Relaxed structures from a DFT study of these cases:
- an N vacancy with added H near the interface of Si3N4 on the polar faces of GaN
- an N vacancy near the interface of Si3N4 on the polar faces of GaN

They can include metastable forms and reference structures, such as a clean host or a free molecule. Learned potentials proposed many of the starting structures, and made any amorphous part.

A periodic cell (Ga75H21N145Si50, net moment 1 μB), relaxed in HSE06:
291
Lattice="11.4786 0 0 -0.4415 11.4701 0 -0.2932 -0.2245 23.9293" pbc="T T T"
H 7.245 10.292 0.023
N 10.169 1.227 0.447
N 0.036 6.623 0.54
N 9.19 4.398 0.684
N 7.001 1.956 0.819
N 3.847 2.707 0.843
N 0.771 3.559 0.836
N 6.138 4.972 0.768
N 2.174 8.849 0.836
N 10.544 9.628 0.79
N 4.311 11.082 0.779
N 1.694 0.424 0.86
N 3.064 5.766 0.884
N 8.31 7.348 0.929
N 5.269 8.07 0.901
N 7.423 10.394 1.01
Ga 8.746 2.49 1.258
Ga 10.14 7.831 1.35
Ga 9.236 10.963 1.319
Ga 0.411 1.673 1.363
Ga 5.699 3.163 1.415
Ga 10.957 4.864 1.414
Ga 4.759 6.252 1.423
Ga 1.789 7.021 1.365
Ga 0.847 10.174 1.394
Ga 6.536 0.262 1.456
Ga 3.382 0.893 1.459
Ga 2.59 4.074 1.472
Ga 7.852 5.551 1.459
Ga 3.923 9.331 1.497
Ga 7.003 8.607 1.56
N 0.361 1.725 3.341
N 8.804 2.487 3.275
N 10.973 4.812 3.334
N 1.701 7.076 3.349
N 10.11 7.827 3.311
N 9.224 10.923 3.298
N 6.538 0.181 3.409
N 3.481 0.932 3.412
N 5.659 3.244 3.376
N 2.576 3.985 3.414
N 7.879 5.529 3.378
N 4.822 6.303 3.392
N 3.915 9.352 3.417
N 0.82 10.107 3.366
N 7.005 8.6 3.463
Ga 1.688 0.434 3.992
Ga 10.098 1.219 3.998
Ga 7.019 1.98 3.965
Ga 3.907 2.717 4.036
Ga 0.809 3.491 4.001
Ga 9.217 4.25 3.983
Ga 6.107 5.012 4.024
Ga 3.03 5.791 3.984
Ga -0.041 6.579 4.004
Ga 8.349 7.316 4.007
Ga 2.127 8.847 4.025
Ga 10.534 9.63 3.972
Ga 7.462 10.412 4.012
Ga 5.233 8.07 4.064
Ga 4.35 11.142 4.066
N 7.014 1.965 5.939
N 9.221 4.248 5.934
N -0.049 6.546 5.944
N 8.33 7.315 5.941
N 10.53 9.616 5.928
N 1.691 0.43 5.969
N 10.1 1.195 5.963
N 3.906 2.718 5.987
N 0.817 3.482 5.957
N 6.116 5.008 5.965
N 3.029 5.784 5.95
N 5.228 8.079 5.999
N 2.134 8.855 5.974
N 7.462 10.394 5.964
N 4.351 11.139 6.012
Ga 6.57 0.186 6.613
Ga 3.449 0.941 6.632
Ga 0.385 1.706 6.631
Ga 8.772 2.465 6.594
Ga 5.679 3.22 6.598
Ga 2.582 4.003 6.603
Ga 10.987 4.761 6.588
Ga 7.887 5.525 6.561
Ga 4.79 6.28 6.603
Ga 1.719 7.065 6.593
Ga 10.102 7.829 6.55
Ga 7.008 8.607 6.58
Ga 3.895 9.352 6.624
Ga 0.803 10.121 6.622
Ga 9.226 10.879 6.619
N 8.773 2.46 8.548
N 11.002 4.751 8.539
N 7.879 5.525 8.498
N 1.726 7.073 8.538
N 10.095 7.798 8.468
N 7.002 8.614 8.526
N 6.564 0.17 8.578
N 3.444 0.937 8.593
N 0.395 1.699 8.607
N 5.671 3.211 8.551
N 2.584 4.001 8.562
N 4.797 6.271 8.551
N 3.888 9.34 8.568
N 0.793 10.107 8.6
N 9.239 10.859 8.584
Ga 9.214 4.27 9.129
Ga -0.045 6.561 9.119
Ga 8.329 7.317 9.099
Ga 5.24 8.067 9.142
Ga 10.098 1.181 9.213
Ga 7.004 1.959 9.198
Ga 3.9 2.729 9.217
Ga 0.842 3.488 9.245
Ga 6.132 4.994 9.162
Ga 3.021 5.785 9.202
Ga 2.123 8.847 9.236
Ga 7.471 10.379 9.221
Ga 4.333 11.123 9.19
Ga 1.696 0.399 9.281
Ga 10.52 9.531 9.274
N -0.04 6.631 11.039
N 8.353 7.379 11.013
N 9.213 4.333 11.055
N 6.158 4.982 11.114
N 3.019 5.809 11.149
N 5.258 8.045 11.08
N 4.305 11.087 11.131
N 10.079 1.23 11.152
N 7.006 1.962 11.167
N 3.905 2.756 11.174
N 0.84 3.527 11.24
N 2.134 8.856 11.21
N 7.483 10.404 11.197
N 1.718 0.415 11.27
Ga 10.13 8.009 11.593
Ga 6.509 0.159 11.743
Ga 8.787 2.56 11.714
Ga 10.97 4.876 11.651
Ga 7.897 5.631 11.712
Ga 4.815 6.249 11.711
Ga 7.02 8.592 11.697
Ga 5.679 3.219 11.777
Ga 1.68 7.055 11.815
Ga 3.953 9.276 11.757
Ga 3.514 0.969 11.861
Ga 0.357 1.715 11.862
Ga 2.613 4.057 11.925
Ga 9.192 11.012 12.023
Ga 1.045 10.167 12.154
H 3.707 1.107 13.448
H 0.247 1.55 13.407
N 10.021 7.861 13.538
N 6.116 0.058 13.577
N 8.947 2.969 13.567
N 10.811 5.222 13.582
N 8.114 5.804 13.626
N 5.032 6.1 13.608
N 6.993 8.288 13.585
N 1.413 7.156 13.737
N 2.957 4.29 13.804
N 4.079 8.677 13.752
N 5.575 3.145 13.876
N 9.008 0.059 14.031
H 0.001 4.569 14.014
N 1.628 9.836 14.022
H 6.546 3.395 14.092
Si 9.171 4.596 14.078
Si 8.433 7.455 14.111
H 4.286 9.609 14.138
Si -0.217 6.874 14.229
Si 5.52 7.606 14.196
Si 4.558 4.655 14.366
H 0.459 2.677 14.462
Si 2.415 8.329 14.502
Si 5.604 1.372 14.613
H 9.309 11.024 14.56
Si 6.95 11.232 14.669
Si 8.829 1.761 14.763
N 0.564 3.417 15.159
N 7.242 1.427 15.337
Si 2.185 3.925 15.275
Si 0.914 10.616 15.295
N 1.529 0.821 15.531
N 9.221 4.346 15.744
N 10.691 10.66 15.701
N 8.496 7.9 15.828
N 4.658 0.478 15.922
N 10.111 1.863 15.94
N 3.377 2.754 15.853
N 5.714 7.657 15.908
N 6.582 10.192 15.94
N -0.385 6.817 15.991
N 4.706 4.843 16.097
Si 10.63 3.484 16.177
N 2.824 8.043 16.186
Si -0.092 0.822 16.303
Si 3.03 1.195 16.296
H 9.057 5.13 16.36
N 1.956 5.272 16.403
Si 7.056 8.606 16.43
Si 9.815 7.606 16.887
Si 4.4 7.935 16.911
N 1.304 10.036 16.922
Si 5.272 10.877 16.935
Si 4.538 3.354 16.995
H 6.413 2.064 17.075
Si 0.497 5.777 17.142
Si 3.447 5.407 17.21
Si -0.35 10.213 17.322
N 4.257 9.581 17.537
N 11.079 4.239 17.614
Si 2.527 9.164 17.614
N 5.687 2.364 17.731
H 6.819 6.058 17.838
N 2.597 1.372 17.938
N 10.31 8.926 17.944
N -0.131 0.328 18.022
N 9.407 6.449 18.077
N 4.077 6.706 18.108
N 7.101 8.777 18.149
N 6.851 0.13 18.183
N 3.5 4.017 18.211
H 2.053 0.63 18.35
N 0.611 6.766 18.579
H 8.75 2.159 18.698
Si 7.941 6.003 18.791
Si 7.377 10.37 18.88
Si 2.683 2.741 18.951
N 9.666 2.223 19.129
Si 10.075 3.904 19.052
Si 5.909 1.287 19.16
N 8.367 4.44 19.338
N 2.123 8.848 19.343
Si 10.374 0.696 19.433
Si 10.576 6.527 19.365
N 8.986 10.684 19.503
Si 10.114 9.305 19.644
Si 6.513 8.131 19.714
Si 4.286 6.283 19.828
Si 1.609 7.27 19.939
N 4.987 -0.062 19.958
N 1.309 3.037 19.975
N 3.828 2.298 20.127
N 10.943 4.995 20.074
N 5.434 4.909 20.184
N 7.507 6.864 20.243
N 2.57 5.867 20.271
N 9.902 7.779 20.317
N 4.908 7.931 20.271
N 6.649 9.758 20.315
N 6.41 2.489 20.368
Si 7.12 4.059 20.438
N 2.15 0.322 20.509
Si 1.133 4.665 20.615
N -0.016 9.893 20.591
Si 1.73 10.066 20.582
Si 3.783 0.735 20.805
Si 4.908 3.368 20.765
Si 4.793 9.744 20.802
N 11.002 0.937 21.146
Si 1.143 1.604 21.058
H -0.372 10.708 21.106
Si 8.699 7.372 21.468
H 0.155 8.222 21.502
N 0.701 7.363 21.551
N 3.151 9.889 21.671
Si 7.272 10.093 21.915
N 8.38 0.279 22.155
N 7.372 4.306 22.176
N 0.779 4.829 22.323
N 8.207 8.741 22.32
N 4.527 3.63 22.422
N 9.55 6.025 22.361
N 5.542 10.149 22.4
H 7.578 0.82 22.494
N 4.085 0.936 22.48
Si 9.817 1.256 22.511
N 1.687 2.302 22.541
N 10.131 3.031 22.527
H 5.496 6.114 22.575
Si -0.163 6.232 22.643
Si 8.977 4.393 22.84
Si 5.795 4.717 22.948
Si 0.389 3.35 23.044
Si 4.063 10.826 22.959
Si 3.437 2.402 23.051
H 1.938 8.628 23.746
H 10.181 9.388 23.701
H 7.966 7.276 23.849
H 5.013 7.895 23.813

A periodic cell (Ga75H21N145Si50, charge -2, net moment 1 μB), relaxed in HSE06:
291
Lattice="11.4786 0 0 -0.4415 11.4701 0 -0.2932 -0.2245 23.9293" pbc="T T T"
H 7.234 10.298 0.011
N 10.167 1.226 0.441
N 0.032 6.62 0.535
N 9.186 4.396 0.677
N 1.69 0.422 0.841
N 6.998 1.954 0.803
N 3.843 2.705 0.837
N 0.768 3.557 0.83
N 6.137 4.97 0.762
N 2.17 8.847 0.823
N 10.541 9.626 0.776
N 4.308 11.08 0.773
N 3.062 5.763 0.867
N 8.305 7.346 0.917
N 5.263 8.067 0.887
N 7.418 10.394 0.997
Ga 8.741 2.488 1.258
Ga 10.136 7.83 1.344
Ga 9.232 10.961 1.313
Ga 0.41 1.669 1.361
Ga 5.696 3.161 1.412
Ga 10.954 4.861 1.411
Ga 4.755 6.249 1.419
Ga 1.788 7.018 1.359
Ga 0.844 10.173 1.387
Ga 6.533 0.262 1.453
Ga 3.376 0.892 1.455
Ga 2.588 4.074 1.47
Ga 7.849 5.549 1.456
Ga 6.997 8.606 1.549
Ga 3.918 9.329 1.49
N 0.358 1.722 3.33
N 8.799 2.485 3.264
N 10.969 4.807 3.323
N 1.7 7.074 3.335
N 10.106 7.824 3.296
N 0.817 10.105 3.349
N 9.22 10.921 3.283
N 6.534 0.18 3.397
N 3.475 0.93 3.4
N 5.655 3.242 3.366
N 2.573 3.985 3.405
N 7.874 5.525 3.366
N 4.818 6.3 3.381
N 6.998 8.599 3.445
N 3.91 9.349 3.404
Ga 1.683 0.429 3.998
Ga 10.094 1.216 3.997
Ga 7.014 1.978 3.969
Ga 3.902 2.715 4.038
Ga 0.806 3.488 4.003
Ga 9.213 4.248 3.984
Ga 6.102 5.011 4.027
Ga 3.026 5.79 3.99
Ga -0.043 6.575 3.998
Ga 8.341 7.314 4
Ga 2.122 8.845 4.025
Ga 10.532 9.628 3.97
Ga 7.457 10.409 4.01
Ga 5.228 8.069 4.062
Ga 4.345 11.14 4.064
N 10.095 1.193 5.947
N 7.009 1.965 5.929
N 0.813 3.48 5.947
N 9.216 4.246 5.924
N 3.026 5.783 5.943
N -0.048 6.539 5.921
N 8.318 7.309 5.918
N 10.524 9.612 5.909
N 7.455 10.391 5.947
N 1.686 0.426 5.958
N 3.902 2.717 5.979
N 6.111 5.006 5.958
N 5.221 8.077 5.986
N 2.128 8.854 5.962
N 4.345 11.137 5.997
Ga 10.095 7.82 6.539
Ga 6.565 0.183 6.616
Ga 3.443 0.936 6.638
Ga 0.38 1.701 6.637
Ga 8.769 2.461 6.6
Ga 5.674 3.218 6.608
Ga 2.578 4.002 6.611
Ga 10.983 4.76 6.594
Ga 7.884 5.524 6.569
Ga 4.785 6.281 6.612
Ga 1.712 7.066 6.599
Ga 7.004 8.604 6.583
Ga 3.888 9.352 6.631
Ga 0.792 10.117 6.644
Ga 9.222 10.873 6.627
N 10.084 7.766 8.422
N 8.767 2.459 8.539
N 10.996 4.745 8.532
N 7.873 5.517 8.494
N 4.791 6.273 8.549
N 1.722 7.073 8.528
N 6.997 8.608 8.51
N 6.554 0.175 8.561
N 3.443 0.937 8.581
N 0.392 1.699 8.59
N 5.666 3.211 8.551
N 2.581 4.002 8.559
N 3.887 9.342 8.56
N 0.781 10.105 8.592
N 9.23 10.855 8.56
Ga 9.211 4.263 9.143
Ga -0.056 6.566 9.127
Ga 8.334 7.317 9.11
Ga 10.094 1.167 9.221
Ga 7.003 1.954 9.209
Ga 3.892 2.724 9.227
Ga 6.128 4.996 9.171
Ga 3.012 5.791 9.213
Ga 5.239 8.074 9.157
Ga 7.468 10.38 9.229
Ga 4.33 11.123 9.201
Ga 1.69 0.394 9.3
Ga 0.834 3.483 9.252
Ga 2.112 8.855 9.263
Ga 10.495 9.489 9.341
N -0.039 6.63 11.037
N 8.348 7.371 11.014
N 10.085 1.228 11.139
N 9.208 4.322 11.065
N 6.155 4.986 11.115
N 5.258 8.049 11.086
N 4.3 11.099 11.136
N 7.005 1.965 11.171
N 3.905 2.761 11.177
N 0.837 3.54 11.233
N 3.018 5.81 11.153
N 2.155 8.861 11.204
N 7.439 10.411 11.164
N 1.731 0.445 11.255
Ga 10.164 8.137 11.542
Ga 10.968 4.891 11.645
Ga 6.516 0.148 11.744
Ga 8.803 2.529 11.729
Ga 7.902 5.64 11.71
Ga 4.814 6.259 11.708
Ga 7.033 8.612 11.689
Ga 0.361 1.705 11.846
Ga 5.679 3.222 11.773
Ga 1.674 7.092 11.808
Ga 3.929 9.283 11.756
Ga 3.492 0.954 11.852
Ga 2.605 4.061 11.915
Ga 9.343 10.888 12.022
Ga 0.779 10.123 12.169
H 0.25 1.617 13.4
H 3.808 1.163 13.46
N 10.025 7.858 13.519
N 6.103 0.049 13.582
N 8.931 2.969 13.588
N 10.811 5.223 13.585
N 8.111 5.806 13.631
N 5.033 6.097 13.609
N 6.996 8.287 13.587
N 1.425 7.164 13.748
N 2.95 4.284 13.806
N 4.098 8.66 13.766
N 5.561 3.156 13.863
H 0.003 4.572 14.008
N 8.967 0.105 14.124
H 6.532 3.39 14.094
Si 9.168 4.598 14.076
Si 8.446 7.464 14.087
H 4.298 9.601 14.133
N 1.727 9.853 14.101
Si -0.212 6.888 14.207
Si 5.527 7.604 14.19
Si 4.556 4.653 14.354
H 0.446 2.688 14.455
Si 2.429 8.344 14.517
Si 5.541 1.366 14.577
H 9.285 11.037 14.566
Si 6.927 11.261 14.693
Si 8.791 1.766 14.796
N 0.561 3.414 15.17
Si 2.181 3.919 15.273
Si 0.941 10.608 15.316
N 7.174 1.458 15.352
N 1.514 0.826 15.55
N 9.224 4.36 15.749
N 10.707 10.645 15.726
N 8.502 7.912 15.822
N 4.63 0.464 15.935
N 3.371 2.747 15.861
N 5.721 7.646 15.915
N 6.559 10.194 15.949
N 10.091 1.872 15.977
N -0.381 6.824 15.99
N 4.703 4.836 16.096
Si 10.626 3.487 16.178
N 2.83 8.02 16.219
Si -0.108 0.815 16.297
Si 3.016 1.188 16.304
H 9.078 5.157 16.351
N 1.956 5.263 16.413
Si 7.056 8.611 16.415
Si 9.819 7.617 16.875
Si 4.41 7.927 16.918
Si 5.253 10.872 16.93
H 6.382 2.038 17.045
Si 4.534 3.348 16.991
N 1.323 10.063 16.977
Si 0.496 5.784 17.133
Si 3.451 5.405 17.206
Si -0.333 10.218 17.34
N 11.075 4.245 17.619
Si 2.536 9.153 17.622
N 4.267 9.569 17.563
N 5.684 2.357 17.73
H 6.816 6.06 17.836
N -0.137 0.333 18.035
N 2.593 1.373 17.952
N 10.321 8.926 17.955
N 9.406 6.461 18.075
N 4.094 6.692 18.119
N 7.109 8.773 18.146
N 6.855 0.127 18.186
N 3.505 4.016 18.217
H 2.027 0.639 18.347
H 8.777 2.156 18.641
N 0.614 6.761 18.586
Si 7.942 6.007 18.782
Si 2.677 2.746 18.949
Si 7.378 10.366 18.874
Si 10.074 3.906 19.048
Si 5.921 1.284 19.148
N 9.655 2.225 19.147
N 8.363 4.444 19.333
Si 10.369 0.697 19.432
Si 10.574 6.53 19.358
N 2.132 8.836 19.362
N 8.982 10.68 19.516
Si 10.116 9.304 19.645
Si 6.512 8.13 19.705
Si 4.286 6.279 19.827
Si 1.609 7.264 19.944
N 4.987 -0.054 19.959
N 1.295 3.037 19.972
N 10.934 4.998 20.078
N 3.801 2.311 20.151
N 5.435 4.908 20.192
N 7.506 6.864 20.24
N 2.57 5.861 20.28
N 9.905 7.777 20.322
N 4.91 7.928 20.278
N 6.644 9.757 20.311
N 6.402 2.49 20.363
Si 7.115 4.059 20.429
N 2.149 0.317 20.517
Si 1.125 4.664 20.611
N -0.016 9.889 20.601
Si 1.731 10.06 20.584
Si 3.78 0.741 20.802
Si 4.904 3.367 20.764
Si 4.794 9.745 20.797
N 11 0.936 21.149
Si 1.141 1.603 21.053
H -0.369 10.708 21.109
Si 8.697 7.371 21.462
H 0.158 8.221 21.508
N 0.701 7.36 21.559
N 3.154 9.886 21.675
Si 7.272 10.092 21.907
N 8.379 0.278 22.155
N 7.372 4.302 22.171
N 0.774 4.826 22.321
N 8.204 8.74 22.315
N 4.529 3.63 22.423
N 9.545 6.024 22.36
N 5.544 10.152 22.397
H 7.581 0.811 22.515
N 4.085 0.936 22.478
Si 9.816 1.255 22.509
N 1.686 2.303 22.537
N 10.129 3.03 22.524
H 5.502 6.113 22.572
Si -0.168 6.23 22.642
Si 8.975 4.391 22.835
Si 5.796 4.714 22.943
Si 3.436 2.402 23.046
Si 0.387 3.348 23.04
Si 4.064 10.826 22.954
H 1.934 8.624 23.733
H 10.176 9.386 23.688
H 7.962 7.272 23.837
H 5.003 7.89 23.799

A periodic cell (Ga75H22N145Si50, charge +1, net moment 1 μB), relaxed in HSE06:
292
Lattice="11.4786 0 0 -0.4415 11.4701 0 -0.2932 -0.2245 23.9293" pbc="T T T"
H 7.243 10.293 0.026
N 10.166 1.226 0.448
N 0.033 6.623 0.543
N 9.188 4.398 0.687
N 6.998 1.957 0.821
N 3.844 2.707 0.846
N 0.767 3.559 0.839
N 6.135 4.973 0.77
N 2.171 8.85 0.838
N 10.542 9.628 0.793
N 4.308 11.083 0.782
N 1.692 0.425 0.862
N 3.061 5.766 0.886
N 8.308 7.348 0.932
N 5.267 8.07 0.903
N 7.42 10.395 1.012
Ga 8.743 2.491 1.258
Ga 9.234 10.963 1.319
Ga 0.409 1.672 1.363
Ga 5.696 3.164 1.416
Ga 10.955 4.864 1.416
Ga 4.757 6.253 1.423
Ga 1.788 7.021 1.365
Ga 10.137 7.832 1.352
Ga 0.846 10.174 1.394
Ga 6.534 0.263 1.456
Ga 3.38 0.894 1.461
Ga 2.587 4.074 1.473
Ga 7.849 5.551 1.46
Ga 3.921 9.331 1.498
Ga 7.001 8.607 1.561
N 0.359 1.726 3.343
N 8.802 2.489 3.277
N 10.971 4.813 3.337
N 10.109 7.828 3.315
N 9.223 10.924 3.3
N 6.537 0.182 3.41
N 3.48 0.933 3.414
N 5.657 3.245 3.378
N 2.574 3.986 3.416
N 7.878 5.53 3.38
N 4.821 6.304 3.394
N 1.7 7.077 3.351
N 3.914 9.353 3.419
N 0.819 10.109 3.369
N 7.003 8.601 3.465
Ga 1.686 0.436 3.987
Ga 10.096 1.221 3.995
Ga 7.017 1.981 3.962
Ga 3.905 2.718 4.034
Ga 0.807 3.492 3.999
Ga 9.216 4.251 3.982
Ga 6.105 5.014 4.022
Ga 3.029 5.792 3.981
Ga -0.042 6.58 4.002
Ga 8.347 7.316 4.005
Ga 2.127 8.847 4.021
Ga 10.533 9.631 3.969
Ga 7.46 10.414 4.008
Ga 5.232 8.071 4.062
Ga 4.349 11.144 4.064
N 7.014 1.968 5.94
N 9.22 4.251 5.938
N -0.048 6.547 5.946
N 8.329 7.317 5.944
N 10.53 9.618 5.932
N 1.691 0.434 5.969
N 10.099 1.198 5.964
N 3.906 2.721 5.989
N 0.816 3.484 5.959
N 6.117 5.01 5.967
N 3.029 5.786 5.951
N 5.229 8.08 6.001
N 2.136 8.856 5.974
N 7.46 10.396 5.964
N 4.349 11.142 6.013
Ga 10.102 7.828 6.539
Ga 6.568 0.19 6.606
Ga 3.449 0.944 6.626
Ga 0.384 1.708 6.626
Ga 8.77 2.468 6.59
Ga 5.678 3.223 6.594
Ga 2.582 4.005 6.598
Ga 10.987 4.761 6.583
Ga 7.886 5.527 6.557
Ga 4.79 6.281 6.597
Ga 1.721 7.066 6.586
Ga 7.008 8.61 6.573
Ga 3.897 9.355 6.618
Ga 0.808 10.125 6.607
Ga 9.222 10.884 6.607
N 8.772 2.463 8.55
N 11.004 4.753 8.543
N 7.88 5.529 8.502
N 1.729 7.074 8.538
N 10.098 7.798 8.466
N 7.003 8.617 8.526
N 6.562 0.175 8.576
N 3.444 0.94 8.593
N 0.394 1.699 8.609
N 5.672 3.215 8.552
N 2.584 4.003 8.563
N 4.797 6.273 8.551
N 3.892 9.343 8.568
N 0.801 10.111 8.595
N 9.235 10.864 8.582
Ga 9.215 4.271 9.12
Ga -0.038 6.559 9.109
Ga 8.326 7.322 9.088
Ga 5.241 8.068 9.133
Ga 10.097 1.186 9.208
Ga 7.002 1.962 9.193
Ga 3.901 2.732 9.211
Ga 0.844 3.486 9.239
Ga 6.131 4.996 9.155
Ga 3.025 5.784 9.195
Ga 2.131 8.847 9.223
Ga 10.527 9.545 9.211
Ga 7.463 10.385 9.211
Ga 4.333 11.128 9.182
Ga 1.698 0.405 9.272
N -0.041 6.643 11.046
N 8.371 7.394 11.018
N 9.217 4.337 11.054
N 6.166 4.99 11.116
N 3.022 5.808 11.149
N 5.267 8.043 11.078
N 4.298 11.093 11.129
N 10.074 1.228 11.153
N 7.004 1.967 11.167
N 3.906 2.762 11.172
N 0.84 3.527 11.243
N 2.151 8.849 11.206
N 7.462 10.411 11.193
N 1.714 0.415 11.271
Ga 10.153 8.071 11.474
Ga 10.974 4.877 11.629
Ga 6.495 0.17 11.743
Ga 8.782 2.564 11.707
Ga 7.906 5.637 11.685
Ga 4.818 6.25 11.709
Ga 7.021 8.597 11.688
Ga 3.971 9.278 11.744
Ga 5.679 3.225 11.774
Ga 1.69 7.054 11.805
Ga 3.516 0.981 11.858
Ga 0.352 1.715 11.864
Ga 2.614 4.057 11.924
Ga 9.145 11.032 12.023
Ga 1.119 10.177 12.144
H 3.696 1.11 13.449
H 0.238 1.538 13.409
N 6.102 0.067 13.58
N 8.942 2.982 13.562
N 10.815 5.237 13.577
N 8.162 5.829 13.606
N 5.037 6.105 13.61
N 10.042 7.897 13.584
N 6.983 8.293 13.586
N 1.431 7.155 13.742
N 2.951 4.301 13.804
N 4.079 8.688 13.752
N 5.564 3.152 13.872
H 10.238 8.838 13.934
N 8.988 0.079 14.032
H 0.003 4.568 14.008
N 1.612 9.824 14.02
H 6.535 3.394 14.095
Si 9.18 4.595 14.08
Si 8.365 7.436 14.147
H 4.291 9.622 14.133
Si 5.504 7.614 14.202
Si -0.146 6.803 14.277
Si 4.553 4.66 14.367
H 0.454 2.676 14.456
Si 2.431 8.334 14.512
Si 5.582 1.382 14.615
H 9.294 11.065 14.566
Si 6.933 11.252 14.677
Si 8.812 1.78 14.765
N 0.555 3.429 15.141
N 7.225 1.446 15.337
Si 2.183 3.925 15.274
Si 0.926 10.621 15.301
N 1.52 0.824 15.53
N 9.225 4.35 15.742
N 10.693 10.638 15.685
N 3.372 2.754 15.849
N 8.5 7.917 15.828
N 4.645 0.476 15.923
N 10.107 1.861 15.93
N 5.716 7.663 15.911
N 6.577 10.202 15.941
N -0.384 6.808 16.004
N 4.7 4.845 16.097
Si 10.632 3.478 16.179
N 2.827 8.042 16.188
Si -0.105 0.811 16.297
Si 3.022 1.199 16.302
H 9.054 5.119 16.374
N 1.95 5.272 16.401
Si 7.047 8.622 16.442
Si 9.812 7.599 16.907
Si 4.402 7.934 16.92
N 1.306 10.033 16.92
Si 5.264 10.884 16.945
Si 4.532 3.355 16.997
H 6.41 2.069 17.081
Si 3.443 5.408 17.212
Si 0.5 5.759 17.168
Si -0.348 10.204 17.323
N 4.255 9.58 17.539
N 11.078 4.23 17.617
Si 2.528 9.163 17.626
N 5.678 2.364 17.733
H 6.818 6.053 17.837
N 2.581 1.376 17.937
N 10.308 8.92 17.944
N -0.143 0.318 18.008
N 9.403 6.438 18.079
N 4.074 6.705 18.111
N 6.843 0.133 18.186
N 3.49 4.017 18.207
N 7.1 8.779 18.152
H 2.053 0.629 18.36
N 0.606 6.762 18.586
H 8.735 2.155 18.719
Si 7.933 5.995 18.798
Si 7.37 10.375 18.887
Si 2.679 2.742 18.955
N 9.664 2.217 19.122
Si 10.07 3.896 19.061
Si 5.894 1.289 19.168
N 8.365 4.434 19.342
N 2.117 8.847 19.345
Si 10.37 0.692 19.434
Si 10.571 6.52 19.377
N 8.982 10.681 19.5
Si 6.51 8.131 19.722
Si 10.107 9.303 19.651
Si 4.285 6.28 19.835
Si 1.606 7.268 19.95
N 4.98 -0.068 19.957
N 1.31 3.036 19.98
N 3.837 2.29 20.115
N 10.942 4.988 20.076
N 5.431 4.905 20.182
N 7.503 6.862 20.245
N 2.568 5.865 20.273
N 9.895 7.776 20.317
N 4.903 7.929 20.272
N 6.645 9.757 20.319
N 6.41 2.486 20.372
Si 7.118 4.053 20.445
N 2.145 0.322 20.506
Si 1.133 4.662 20.624
N -0.022 9.893 20.589
Si 1.725 10.067 20.587
Si 3.779 0.731 20.807
Si 4.906 3.365 20.769
Si 4.787 9.743 20.807
N 10.998 0.935 21.143
Si 1.138 1.602 21.062
H -0.377 10.708 21.105
Si 8.695 7.37 21.474
H 0.15 8.221 21.504
N 0.694 7.361 21.551
N 3.145 9.888 21.674
Si 7.267 10.094 21.92
N 8.376 0.279 22.153
N 7.368 4.306 22.179
N 0.776 4.828 22.328
N 8.203 8.741 22.32
N 4.521 3.63 22.421
N 9.548 6.024 22.362
N 5.536 10.149 22.402
H 7.573 0.822 22.488
N 4.08 0.936 22.48
Si 9.812 1.255 22.515
N 1.683 2.301 22.544
N 10.128 3.029 22.527
H 5.49 6.113 22.573
Si -0.167 6.231 22.65
Si 8.974 4.391 22.844
Si 0.385 3.349 23.048
Si 5.789 4.717 22.951
Si 4.059 10.827 22.963
Si 3.433 2.401 23.055
H 1.936 8.629 23.748
H 10.18 9.388 23.703
H 5.01 7.895 23.815
H 7.962 7.276 23.852
